When Al(dmap)I adsorbed on Al/Ni-terminated NiAl(110) (dmap: 1-dimethylamino-2-propoxide) is calculated with rev-vdW-DF2, the Al–N bond length in the adsorbate is 2.13 Å, the maximum C–N bond distance in the adsorbate is 1.50 Å and the Al–I bond length in the adsorbate is 2.64 Å.